Calculated properties

When Sr2Mg2P3 (space group C2/m) (temperature: 600 K) is calculated with r²SCAN, the cubic anharmonic force as a percentage of the harmonic force at classical thermal displacements is 27, the % of heat-carrying phonon scattering from 4ph processes is 9 and the tunnelling contribution as a percentage of thermal conductivity is 14. We ran r2SCAN with spin–orbit coupling on CdIn2GeN4 (space group I-42m) (remark: The undoped crystal's own electrons and holes change the coefficient by 10 μV/K or more up to 10¹⁹ per cm³ at 600 K and up to 10²⁰ at 900 K, and the second set's often at heavier doping and lower temperature too. Those values, of which some even have their sign reversed, hang on the gap, and on giving electrons and holes the same relaxation time. r2SCAN usually makes a gap too narrow. HSE06 gives these bands a gap of 1.16 eV) and found that its intrinsic carrier density at room temperature is 8e+14 cm^-3, its intrinsic carrier density at 600 K is 3.1e+17 cm^-3 and its intrinsic carrier density at 900 K is 2.9e+18 cm^-3.